DFT results

HISS gives AgIn2Sn2(110) (space group I4mm) (d_slab = 11.5 Å) a computed energy gap of 0.00 eV. HSE06 hybrid DFT gives Os on the Ru site (Os(Ru)) in Ru2B3 (space group P6_3/mmc) (1 out of 16) a substitution energy E_sub of 0.26 eV. HSE06 hybrid DFT gives a 2D sheet of MnTeMoO6 a CBM depth below vacuum of 4.58 eV. DFT (PBEsol) predicts that Zr3N2(0001) (space group R-3c) (d_slab = 5.2 Å) has a surface formation energy of 2.61 J/m². r2SCAN meta-GGA gives SrMgSn(010) (space group Pnma) (d_slab = 9.7 Å) a CBM depth below vacuum of 2.89 eV. r2SCAN meta-GGA gives CdHg2SeTe2(100) (space group Cmc2_1) (d_slab = 6.7 Å) a computed minimum direct energy gap of 1.715 eV. r2SCAN meta-GGA gives BaFe2Se4(101) (space group I4/m) (d_slab = 4.3 Å) (remark: not the ground state; doubtful) a DOS within ~0.2 eV of EF of 0.799 states/eV per atom. HSE06 hybrid DFT predicts that Ni on the Al site (Ni(Al)) (site 2 of 4) in ordered SrGa1.5Al2.5 (space group C222) (1 out of 15) has a DOS within ~0.4 eV of EF of 0.205 states/eV per atom. SevenNet-l3i5 (machine-learned potential) gives MnAu2Ag6(001) (space group C2/m) (d_slab = 18.1 Å) a surface formation energy of 0.78 J/m². r2SCAN meta-GGA predicts that CsCuCdSe2 (space group Cmme) has a θD from the mean sound velocity of 143.4 K. AM05 predicts that Nb2TiVS5O3 (space group Cm) (remark: doubtful: it includes the strain energy of another functional's geometry) has a mixing energy relative to Nb2TiVO8 and Nb2TiVS8 in the Cmmm structure of 96.45 meV per atom. rVV10 predicts that a neutral vanadium-on-Al antisite in VAl2Cl8 (space group C2/c) (periodic cell with 44 atoms) has a cell spin magnetic moment of 14 μ_B and a largest local magnetic moment (spin contribution) of 2.551 μ_B. DFT (PBEsol) gives AuInSn2(11-20) (space group R3m) (d_slab = 4.3 Å) (remark: doubtful) a DOS within ~0.2 eV of EF of 0.496 states/eV per atom. HSE06 hybrid DFT predicts that LuAuSi(11-20) (space group P-6m2) (d_slab = 8.5 Å) (remark: doubtful: it includes the strain energy of another functional's geometry) has a surface formation energy of 1.55 J/m². MACE-MPA-0 (machine-learned potential) gives Hf3Cd2HgGa6 (space group C2/m) a G_Hill of 42.73 GPa, a polycrystalline Young's modulus (Hill) of 111.8 GPa, a max. Γ phonon freq. (computed cell) of 180.2 1/cm, a mixing energy relative to HfHgGa2 and HfCdGa2 in the P4/mmm structure of 0.521 meV per atom, a Poisson's ratio from the Hill-averaged bulk and shear moduli of 0.308 and a longitudinal acoustic velocity (polycrystalline average) of 3.847 km/s. PET-OMat-S (machine-learned potential) predicts that Sc2Pd3Al (space group P-3m1) has a bulk modulus B of 120 GPa. HSE06 hybrid DFT predicts that RbNa2Bi(110) (space group Fm-3m) (d_slab = 8.5 Å) (remark: doubtful: the gap is so narrow that the bands may be crossed or inverted) has a computed minimum direct energy gap of 0.144 eV. OFR2 gives Pb on the Mo site (Pb(Mo)) in Ta3Mo2 (space group I4/mmm) (1 out of 10) a DOS within ~0.4 eV of EF of 0.722 states/eV per atom. HSEsol gives a neutral Ta-on-Ni antisite (Ta(Ni)) in TaNi (space group P4/mmm) (periodic cell with 32 atoms) a DOS within ~0.4 eV of EF of 0.729 states/eV per atom. DFT (PBEsol) predicts that a neutral Zn vacancy (V(Zn)) (site 6 of 6) in ordered Cd0.125Hg0.125Zn0.75Te (space group Cm) (periodic cell with 32 atoms) has a computed width of the largest electronic gap close to EF of 0.770 eV and a computed energy of the lowest unoccupied state relative to the highest occupied state of 0.000 eV. r2SCAN meta-GGA predicts that Fe on the Co site (Fe(Co)) in ScCoSn4 (space group Fmmm) (1 out of 4) (remark: doubtful: the cells may be in different spin or electronic states, so their differences needn't come from the stated change) has a substitution energy E_sub of 0.26 eV. LAK predicts that Mg2Hg2SeTe3 (space group Pm) has a conduction-band effective mass of 0.12 m_0. GAM gives Cs2Ni3S4(110) (space group Fmmm) (d_slab = 10.1 Å) (remark: doubtful: it includes the strain energy of another functional's geometry) a surface formation energy of 0.58 J/m². DFT (PBEsol) gives Zr3Ir (space group I-42m) a formation energy of -0.53 eV/atom.